DFT results

| Compound | Symmetry | Case | Theory | Remark | Specific surface energy [J m-2] | experiment |
|---|---|---|---|---|---|---|
| In$_4$GaSb$_5$ | I$\bar{4}$m2, #119 | (100) slab, slab thickness = 4.6 Å | r2SCAN | - | 0.39 | - |
| α-NaN$_3$ | - | (100) slab, slab thickness = 11.8 Å | MACE-MPA-0 (machine-learned potential) | doubtful | 0.28 | - |
| Ga$_3$AlAs$_4$ | Cm, #8 | (010) slab, slab thickness = 10.2 Å | SCAN | doubtful: it includes the strain energy of another functional's geometry | 0.66 | - |
| CoPtGeSi | Pmn21 | (100) surface, 3.5 Å film | PBE | doubtful: it includes the strain energy of another functional's geometry | 1.25 | - |
| ZrTiO$_4$ | C2/m, #12 | (100) slab, slab thickness = 12.2 Å | PBE | doubtful: it includes the strain energy of another functional's geometry | 0.80 | - |
| L12 AuCu$_3$ | - | (111) slab, slab thickness = 6.5 Å | PBEsol | doubtful: the k-mesh, or the interpolation on it, may be too coarse | 1.43 | - |
| Ag | Fm$\bar{3}$m, #225 | (110) slab, slab thickness = 13.2 Å | PBEsol | doubtful: it includes the strain energy of another functional's geometry | 1.17 | Ag (Fm-3m): mean surface energy = 1.14 J/m² (crystal-vapor) |
| FeB-type YNi | - | (001) slab, slab thickness = 8.2 Å | PBEsol | doubtful: it includes the strain energy of another functional's geometry | 1.43 | - |
| ZrSiN$_2$O | Cc, #9 | (010) slab, slab thickness = 8.6 Å | PBE | - | 1.43 | - |
| dhcp Al | P6$_3$/mmc, #194 | (10$\bar{1}$0) slab, slab thickness = 12.4 Å | PBE | - | 0.84 | Al (Fm-3m): mean surface energy = 1.14 J/m² (at 23-32% of melting temperature, possibly oxidized surface, void annealing) |
| In$_2$GaAlP$_4$ | Cm, #8 | (010) slab, slab thickness = 10.0 Å | PBEsol | - | 0.66 | - |
| Sc$_4$AlN$_5$ | I4/mmm, #139 | (110) slab, slab thickness = 6.6 Å | r2SCAN | doubtful: it includes the strain energy of another functional's geometry | 1.20 | - |
| LiPd$_2$Sb | Fm$\bar{3}$m, #225 | (110) slab, slab thickness = 4.5 Å | WC | - | 0.91 | - |
| In$_3$Ga$_2$AsSb$_4$ | R3m, #160 | (11$\bar{2}$0) slab, slab thickness = 6.8 Å | PBE | - | 0.40 | - |
| InGaS3 | R3c | (11-20) surface, 12.7 Å film | r2SCAN+D3(BJ) | doubtful: the cells may differ in a second way, such as a distortion that only some of them made, so their differences needn't come from the stated change | 0.36 | - |
| HfZrO4 | P21/c | (001) surface, 5.4 Å film | vdW-DF2 | doubtful: it includes the strain energy of another functional's geometry | 1.40 | - |
| wurtzite InN | P6$_3$mc, #186 | (11$\bar{2}$0) slab, slab thickness = 7.2 Å | PBE+D3 | doubtful: it includes the strain energy of another functional's geometry | 1.46 | - |
| AgAuS | Cmcm, #63 | (100) slab, slab thickness = 6.7 Å | WC | doubtful: it includes the strain energy of another functional's geometry | 0.48 | - |
| Mo$_4$Re | C2/m, #12 | (100) slab, slab thickness = 6.4 Å | PBEsol | - | 3.50 | - |
| Ti | P6/mmm, #191 | (11$\bar{2}$0) slab, slab thickness = 4.5 Å | PW91 | - | 2.02 | Ti (phase not stated): mean surface energy = 1.7 J/m² (high temperature, printed temperature unit doubtful) |
| InB$_3$P$_2$Sb$_2$ | R3m, #160 | (11$\bar{2}$0) slab, slab thickness = 3.7 Å | r2SCAN | - | 0.52 | - |
| ZrTiSi4 | Amm2 | (010) surface, 5.4 Å film | LDA | doubtful: it includes the strain energy of another functional's geometry | 2.33 | - |
| chalcopyrite CuInSe$_2$ | - | (110) slab, slab thickness = 8.3 Å | CHGNet 0.3.0 (machine-learned potential) | - | 0.18 | - |
| RuCuAl4 | R-3m | (11-20) surface, 8.1 Å film | PBEsol | - | 1.52 | - |